Simulation summary

[DFT-r2SCAN] (112) Mn2Co4SiP surface in P4/mmm, #123: surface energy γ = 2.10 J m⁻²
[r2SCAN+rVV10] (1-10) AlSi5B23 surface in P1, #1: surface energy γ = 1.99 J m⁻²
[DFT-r2SCAN] (31-1) TaMoC surface in C2/m, #12: surface energy γ = 2.38 J m⁻²
[DFT-r2SCAN] (031) Ni2Pd13 surface in P-1, #2: surface energy γ = 1.53 J m⁻²
[DFT-r2SCAN] (20-21) MoRu3 surface in P6_3/mmc, #194: surface energy γ = 2.95 J m⁻²
[DFT-r2SCAN] (101) Mo3Mn surface in P4/mmm, #123: surface energy γ = 2.89 J m⁻²
[DFT-r2SCAN] (100) Ca3Pm3TlCSbN surface in P4mm, #99: surface energy γ = 0.88 J m⁻²
[DFT-r2SCAN] (111) IrO3 surface in Fd-3m, #227: surface energy γ = 0.61 J m⁻²
[DFT-r2SCAN] NaAgMoO4 in Imma, (001) surface: surface energy γ = 0.35 J m⁻²
[DFT-PBEsol] Zr6Co2C5N in Pmmm, (001) surface: surface energy γ = 1.97 J m⁻²
[DFT-r2SCAN] (01-2) Ra4Bi2O9 surface in P-1, #2 (remark: perhaps lowered by a distortion): surface energy γ = 0.75 J m⁻²
[DFT-r2SCAN] (105) YMn2GaGe surface in I4mm, #107: surface energy γ = 1.41 J m⁻²
[DFT-PBEsol] (114) Fe4Be3Si surface in I4/mcm, #140: surface energy γ = 2.76 J m⁻²
[DFT-r2SCAN] Zr3O in R-3, (10-11) surface: surface energy γ = 2.00 J m⁻²
[DFT-PBEsol] Mn9FeZnAl4B10 in Amm2, (001) surface: surface energy γ = 2.52 J m⁻²
[r2SCAN+rVV10] CdIn2PbAs4 in I-42m, (001) surface: surface energy γ = 0.75 J m⁻²
[DFT-r2SCAN] akimotoite (MgSiO3), (10-10) face: surface energy γ = 1.41 J m⁻²
[r2SCAN+rVV10] (310) SiF4 surface in I-43m, #217: surface energy γ = 0.12 J m⁻²
[r2SCAN+rVV10] (001) ZrNbFe2Co2Ga2 surface in P-4m2, #115: surface energy γ = 2.27 J m⁻²
[DFT-r2SCAN] (01-12) Ba3Ir2O9 surface in R-3c, #167: surface energy γ = 0.51 J m⁻²
[DFT-r2SCAN] (10-12) VN surface in P6_3/mmc, #194: surface energy γ = 2.65 J m⁻²
[r2SCAN+rVV10] (101) Cs3(AsF6)F surface in P4/mbm, #127 (remark: perhaps lowered by a distortion): surface energy γ = 0.10 J m⁻²
[DFT-r2SCAN] LaTiBi in P4/nmm, (112) surface: surface energy γ = 0.81 J m⁻²
[DFT-PBEsol] (321) Mo3Fe surface in Pm-3n, #223: surface energy γ = 3.26 J m⁻²